Computed values

Calculations on P$_{O}$ (3-fold site) in orthorhombic CuGeO$_3$ (1 out of 24) with rVV10 (remark: not the ground state; doubtful) yield a M$_{tot}$ per cell of 5 μB.
Calculations on orthorhombic Zr$_3$TaSi$_2$ (space group No. 42) with DFT-r2SCAN yield a density of states N(E) averaged over approximately E$_F$ ± 0.2 eV of 0.406 states/eV per atom.
Calculations on the (110) surface of Zn2SeTe (space group I-42d) (18.6 Å film) with WC yield an E$_{vac}$ − E$_{CBM}$ of 4.0 eV.
Calculations on Nb$_{Hf}$ (site 1 of 2) in tetragonal Hf$_3$ZrC$_4$ (space group No. 123) (1 out of 12) with DFT-PBEsol yield a ΔE$_{sub}$ of 0.6 eV.
With DFT-HSE06, we obtain for the (11-20) surface of La2PTe (space group R3m) (17.0 Å film) (remark: doubtful: it includes the strain energy of another functional's geometry) a specific surface energy of 0.9 J/m².
Calculations on B$_{i}$[0] in hexagonal Hf$_6$PtIn$_2$ (space group No. 189) (27 atoms/cell) with HISS yield a density of states N(E) averaged over approximately E$_F$ ± 0.4 eV of 0.537 states/eV per atom.
With DFT-HSE06, we obtain for triclinic La$_2$YIn$_3$Se$_5$S (space group No. 1) a mean interatomic distance between selenium and its 6 nearest neighbouring atoms of 3.141 Å.
Calculations on Ir$_{i}$[0] in triclinic Y$_8$IrZn$_2$ (space group No. 2) (vs. pure elements, 33 atoms/cell) with BEEF-vdW (remark: doubtful: it includes the strain energy of another functional's geometry) yield an energy of formation of -1.2 eV.
With DFT-r2SCAN, we obtain for the (110) surface plane of tetragonal Ir$_2$Rh (space group No. 123) (7.6 Å slab) a specific surface energy of 3.1 J/m².
Calculations on the (110) surface plane of orthorhombic NiSbO$_2$ (space group No. 20) (8.8 Å slab) with PBEsol+U (remark: doubtful: it includes the strain energy of another functional's geometry) yield a specific surface energy of 0.3 J/m².
With DFT-HSE06, we obtain for V$_{Cl}$[0] in monoclinic NaSnF$_2$Cl (space group No. 11) (30 atoms/cell) (remark: doubtful) a largest local spin magnetic moment μ$_{spin}$ of 0.106 μB.
With DFT-r2SCAN, we obtain for hexagonal ZrNb$_3$N$_4$ (space group No. 187) a density of states N(E) averaged over approximately E$_F$ ± 0.2 eV of 0.218 states/eV per atom.